Computed values

When a suspended (110)-oriented film, 1.14 nm in thickness, of titanium disilicide (#63) (20 atomic layers, symmetric Si termination, as-cut d_12 = 0.40 Å to the subsurface Si layer) is calculated with RPBE on rescaled r²SCAN geometries (remark: this method missed its lab check on elements' work functions), the work function is 4.86 eV.